Calculated properties

spin-polarised G0W0@HSE06 (with PBE+U's spin-orbit coupling added) run on LiMnF4 [P21/c, #14] finished: conduction band edge spin splitting (HSE06+G0W0 with SOC) = 1.39 eV, QP band gap Eg (G0W0/HSE06, with SOC) = 6.13 eV, offset of the lowest unoccupied d level above the conduction band edge from HSE06-based G₀W₀ including spin-orbit coupling = 0.00 eV